Computed values

- Ti4CN3 (space group C2/m, monoclinic), (001) biaxial strain, ε = +1.5%: MACE-MPA-0 (machine-learned potential) strain energy 7.888 meV/atom, mean in-plane stress σ∥ (positive = tensile) 8.469 GPa
- NaMoS3 (space group Pm-3m, cubic), under 1.5 GPa: rSCAN DOS near EF (about ±0.2 eV) 0.499 states/eV per atom
- InAgTe2 (space group P-421m): DFT-LDA (remark: doubtful) DOS near EF (about ±0.2 eV) 0.287 states/eV per atom
- BaSc2ZrO6 (space group P4/mmm, tetragonal): PET-OMat-S (machine-learned potential) atomic volume 13.3 A^3/atom